First-principles data

HfNbV₂C₄ (P2/m, No. 10) by rSCAN (remark: doubtful: it includes the strain energy of another functional's geometry) => ΔEf -0.68 eV atom⁻¹
TaMoSi₄C₆ (P3m1, No. 156) by BLYP (remark: doubtful: it includes the strain energy of another functional's geometry) => ΔEf -0.01 eV atom⁻¹
Ti3Ag (P63/mmc) by r²SCAN => ΔEf 0.13 eV atom⁻¹
ZrSn2Se6 (R-3) by DFT-LDA => ΔEf -0.60 eV atom⁻¹
AlB3PNAs2 (Cm) by GGA-PBEsol => ΔEf 0.03 eV atom⁻¹
AgLa₂Y (P4/mmm, No. 123) by PET-OMAD-S (machine-learned potential) => ΔEf -0.03 eV atom⁻¹
Li₃SbSe₄ (I-42m, No. 121) by DFT-LDA => ΔEf -0.73 eV atom⁻¹
Cd3Zn2Se2Te3 (R3m) by PET-OMat-S (machine-learned potential) => ΔEf -0.53 eV atom⁻¹